First-principles data

| compound | symmetry | system | functional | remark | result |
|---|---|---|---|---|---|
| isolated neutral Ar–Cs diatomic system | - | lowest-energy spin-unrestricted solution found | scalar-relativistic r2SCAN | spin-contaminated, so the true ground state's may differ | net number of unpaired spins (0.3 Å apart) 3 |
| α-cristobalite SiO$_2$(101) with an F coverage of 4.9 nm⁻² | - | ligand transfer F* + Hhfac → hfac* + HF, which hands hfac to a top Si atom (originally bonded to 3 O and 1 F), cell area 1.63 nm² | rev-vdW-DF2//r2SCAN+rVV10 | r2SCAN+rVV10 missed its lab check on barriers | activation barrier (from the adsorbed state) 1.32 eV; transition-state energy (relative to the separated reactants) 0.93 eV; reverse barrier (from the adsorbed products) 0.06 eV; overall barrier (largest rise from any state to a later one, desorption included) 1.32 eV |
| a-In–Ga–Zn–O with cation ratio In:Ga:Zn = 5:1:6 | - | O atom (bonded to 2 In and 2 Zn; 3.64 Å from the defect) (the lower in coupling of 2 such) at an O vacancy holding one H (charge -1; as H on metal; the missing O was bonded to 1 In, 1 Ga and 1 Zn; nearest metals In at 1.7 Å, In at 2.0 Å, In at 2.3 Å, Zn at 2.3 Å and Zn at 3.7 Å) | LAK on r2SCAN geometries | such values missed their lab check; a learned potential made the glass; the structure isn't a minimum in HSE06; metals trap two of the electrons, and in HSE06 such forms are almost never as stable as charge +1 | quadrupole coupling C_Q of ¹⁷O -3.16 MHz |
| nitrided 4H-SiC(11-20)/SiO$_2$ stack | - | C dangling bond (backed by three Si) (charge 0; spin moment 1 μB; 0.8 Å into the 4H-SiC from the interface; nearest its centre are C at 0.0 Å, Si at 1.8 Å and Si at 1.8 Å) in a stack | PBEsol on HSE06 geometries | atoms' shifts narrowly missed their lab check; one small model of the interface | initial-state C 1s binding-energy shift caused by the defect (one atom 0.0 Å from the defect's centre) 0.43 eV; initial-state Si 2p binding-energy shift caused by the defect (mean over 3 atoms 1.8 Å from the defect's centre) -0.06 eV; initial-state O 1s binding-energy shift caused by the defect (one atom 2.8 Å from the defect's centre) -0.02 eV; initial-state C 1s binding-energy shift caused by the defect (mean over 3 atoms 2.9 Å from the defect's centre) 0.07 eV; initial-state O 1s binding-energy shift caused by the defect (one atom 2.9 Å from the defect's centre) -0.03 eV; initial-state N 1s binding-energy shift caused by the defect (one atom 3.0 Å from the defect's centre) -0.01 eV |
| double selenium vacancy on adjacent sites of one atomic plane in suspended monolayer 2H-WSe$_2$ | - | - | rev-vdW-DF2 | - | most stable charge with Fermi level in mid gap 0.00 e |
| vanadium dichloride | C2/m | - | optB88-vdW//rev-vdW-DF2 | not checked against measurements; open d shells are described poorly without a U | harmonic enthalpy of formation at 298 K (from solid V and Cl2 gas at 1 bar) -1.434 eV/atom |
| amorphous InGaZnO4 (cooled at 3 K/ps) | - | O atom (bonded to 2 In, 1 Ga and 1 Zn; 2.51 Å from the defect) at interstitial H (charge -1; as a hydroxyl; nearest metals Zn at 2.3 Å, Ga at 2.3 Å, In at 2.5 Å, Ga at 2.8 Å and In at 2.8 Å) | HSE06 on r2SCAN geometries | such values missed their lab check; a learned potential made the glass; it may ionize in a larger cell; metals trap two of the electrons, and in HSE06 such forms are almost never as stable as charge +1; the sign means little, as η is near 1 | quadrupole coupling C_Q of ¹⁷O 3.00 MHz |
| amorphous In-Ga oxide (In:Ga = 1:5) | - | Ga atom (neighbours O at 1.78, 1.81 and 1.84 Å; nearest metal Ga at 2.82 Å; 1.47 Å from the defect) at an O vacancy (charge +1; the missing O was bonded to 1 In and 2 Ga; nearest metals Ga at 1.5 Å, Ga at 2.0 Å, In at 2.5 Å, Ga at 3.3 Å and Ga at 3.6 Å) | HSE06 on r2SCAN geometries | not checked against measurements; a learned potential made the glass; this method's Ga and In couplings were 30 to 70% too small in two measured radicals; the isotropic part lacks core polarization; this form is never the stable one in HSE06 | isotropic ⁶⁹Ga hyperfine coupling 549 MHz; principal ⁶⁹Ga hyperfine value (smallest in size) 495 MHz; principal ⁶⁹Ga hyperfine value (middle in size) 499 MHz; principal ⁶⁹Ga hyperfine value (largest in size) 654 MHz |
| C5H4CH3(ads) layer on the Ir(111) slab | - | A = 1.03 nm² | RPBE//rev-vdW-DF2 | not checked against measurements | mean formation energy per adsorbate (1.0 per nm², against CH4(g) and H2(g)) 6.41 eV; mean formation energy per adsorbate (1.9 per nm², against CH4(g) and H2(g)) 6.65 eV; mean formation energy per adsorbate (2.9 per nm², against CH4(g) and H2(g)) 7.17 eV |
| gas-phase dissociative electron attachment e⁻ + Ir(dmae) → Ir + dmae⁻ | - | dmae: 2-dimethylaminoethoxo | ωB97M-V//ωB97X-D3(BJ) | not checked against measurements | thermochemical threshold energy at 0 K 1.61 eV |
| the gas-phase dissociation AlH2Me → AlH2 + CH3 | - | - | PBE0-D3(BJ)//ωB97X-D3(BJ) | not checked against measurements | bond dissociation energy at 0 K 3.35 eV |
| Al-terminated θ-CuAl2(110) roughened by a half-monolayer strip of its own atoms between two straight steps | - | cut with its top layer 1.35 Å above the next (Al) layer, termination variant 1, steps about 12.7 Å apart, 122 Å² surface cell | r2SCAN + Boltzmann transport | this method missed its lab check on pure metals | diffuseness 1 - p of electron scattering (share of drift momentum lost, 0 if specular) 0.803; added resistivity times thickness per surface of a thick film (averaged over current directions) 10.52 μΩ cm nm; added resistivity times thickness per surface of a thick film (current along [001], parallel to the steps) 8.44 μΩ cm nm; added resistivity times thickness per surface of a thick film (current along [1-10], across the steps) 12.63 μΩ cm nm |
| sodium platinum boride NaPt$_3$B | P6/mmm | structure optimized with r2SCAN | LAK + Boltzmann transport with a constant mean free path | the same calculation in r2SCAN missed its lab check; a component's sign depends on the scattering that is assumed | ordinary weak-field Hall coefficient at 295 K (negative if electron-like) (field along a) -1.54 ×10⁻¹⁰ m³/C; ordinary weak-field Hall coefficient at 295 K (negative if electron-like) (field along c) 1.98 ×10⁻¹⁰ m³/C; ordinary weak-field Hall coefficient at 295 K (negative if electron-like) (averaged over directions) -0.366 ×10⁻¹⁰ m³/C |
| Ge(100)-(2×1), with one OH and one H on each dimer, and every OH on the same side of the row | - | band of the antisymmetric C-H stretch of CH3 bonded to C (6 modes per cell) at the reacting site after the step O-H* + Hf(NEtMe)4 → O-Hf(NEtMe)3* + HNEtMe, 1.3 nm² cell | DFT (PBEsol) | not checked against measurements; the product may have lower forms; rough, from few k-points | infrared intensity (per cell, summed over both in-plane directions) 98 km/mol |
| gas-phase DEA reaction ClNO + e⁻ → NCl⁻ + O | - | - | B2GP-PLYP-D3(BJ)//ωB97X-D3(BJ) | not checked against measurements | thermochemical threshold energy at 0 K 4.57 eV |
| a-In–Ga–Zn–O with cation ratio In:Ga:Zn = 1:2:1 | - | In atom (neighbours O at 2.08, 2.13, 2.14, 2.18 and 2.20 Å; H at 2.09 Å; nearest metal Ga at 2.91 Å; 2.09 Å from the defect) at an O vacancy holding two H (charge +1; as H2; the missing O was bonded to 2 In, 1 Ga and 1 Zn; nearest metals Zn at 2.3 Å, In at 2.3 Å, In at 2.5 Å, Ga at 2.5 Å and In at 3.3 Å) | LAK on r2SCAN geometries | a learned potential made the glass; this form is never the stable one in HSE06 | net s spin on the atom (in its PAW sphere) 0.013 electrons; net p spin on the atom (in its PAW sphere) 0.025 electrons; net d spin on the atom (in its PAW sphere) 0.011 electrons |
| reaction Al(C2H5)3* + ScCp2Cl* → Al(C2H5)3Cl* + ScCp2* on Al/Sc-terminated Al3Sc(111) | - | - | rev-vdW-DF2 | this method missed its lab check | activation barrier from the separately adsorbed reactants 0.80 eV |
| bixbyite In2O3 | Ia-3 | vacancy of O, charge +1, spin 1/2, about C1 symmetry, nucleus: In with 6 O at 2.12 to 2.23 Å, 6.75 Å from the atom with the most spin | PBEsol on HSE06 geometries | probably depends on the cell's size | quadrupole coupling eQVzz/h of ¹¹⁵In -107 MHz; net spin on the atom (in its Voronoi cell) 0.007 electrons |
| perovskite CaTiO$_3$:Zr (5 Zr_Ti per 8 f.u.) | - | one SQS supercell relaxed to zero stress, P1 symmetry, pseudocubic a ≤ b ≤ c | DFT-LDA | not checked against measurements; the cell is polar, so this may be a frozen ferroelectric's response; includes local shifts around the defects | ionic polarization from formal charges 5.2 μC/cm² |
| silicon | - | $\mathrm{V_{Si}}$-$\mathrm{F_{i}}$ associate, charge -1, spin 1, about C3v symmetry, nucleus: Si with 4 Si at 2.36 to 2.37 Å, 2.36 Å from the atom with the most spin, mean of 6 alike | DD-PBE0 on HSE06 geometries | - | net spin on the atom (in its Voronoi cell) 0.040 electrons |
| the aqueous cleavage of the Si-O bond of Si(CH3)3-OSiH3 (a cluster model of a low-k organosilicate) by water (helped by F⁻) | - | 3 further explicit waters, etchant at 1 mol/L, direct path with no adduct | PBE0-D3(BJ)/SMD//B3LYP-D4 | this method missed its lab check; the change with temperature is unreliable | log10 of the Eyring rate per bond in s⁻¹ (80 °C, 1 mol/L of etchant) -6.1 |
| surface-bound Ti(N(CH$_3$)$_2$)(NH) on TiN(100) with mixed nitrogen–titanium termination | - | - | r2SCAN+rVV10//rev-vdW-DF2 | the same calculation in rev-vdW-DF2 missed its lab check | formation energy (against Ti(s), CH4(g), NH3(g) and H2(g)) 0.37 eV |
| bare Co(0001) | - | ordered monolayer of the amine C12H27N (R-NH2 → RNH2*, R = dodecyl), 5.44 molecules per nm², 2 per cell | optB88-vdW on rev-vdW-DF2 geometries | not checked against measurements | reaction energy per molecule (from the uncoated surface and the gas, negative if favourable) -2.06 eV |
| HfZrO4 | Pc | vacancy of O next to a vacancy of Zr, polar orthorhombic phase, Hf and Zr in alternate (001) planes, charge -1, spin 1/2, on the O site with 1 Hf and 2 Zr at a mean 2.11 Å, about C1 symmetry, nucleus: Zr with 7 O at 2.07 to 2.27 Å, 3.79 Å from the atom with the most spin | HSE06 hybrid DFT | this charge is never the stable one | quadrupole coupling eQVzz/h of ⁹¹Zr 16.3 MHz; field-gradient asymmetry η 0.79; net spin on the atom (in its Voronoi cell) 0.004 electrons; net d spin on the atom (in its PAW sphere) 0.002 electrons |